Simulation summary

2H-stacked MoS2 (P63/mmc) in which chlorine substitutes for 2.08% of the sulfur atoms (impurity density 7.7×10²⁰ cm⁻³), bulk van der Waals crystal, ordered neutral dopants, lattice fixed at undoped-host r2SCAN+rVV10 values, m (Cs) site, without spin-orbit coupling
functional: HSE06 on r²SCAN+rVV10 geometries
remark: not checked against measurements; another form is close in energy, and other methods may prefer it
conduction valley energy at K relative to the CB edge, undoped host: 0.001 eV
doped-minus-undoped energy of the conduction valley at K relative to the conduction band edge: 0.038 eV